Simulation summary

| compound | symmetry | system | method | remark | isotropic hyperfine interaction with the ²⁹Si nucleus [MHz] | anisotropic ²⁹Si hyperfine constant b (A∥ = a + 2b) [MHz] |
|---|---|---|---|---|---|---|
| diamond cubic Si | Fd-3m | Al on Si's site next to Au on Si's site, charge +1, spin 1/2, about Cs symmetry, nucleus: Si with 3 Si at 2.34 to 2.36 Å and 1 Au at 2.42 Å, with the most spin | HSE06 | the isotropic part lacks core polarization | -55.5 | -28.2 |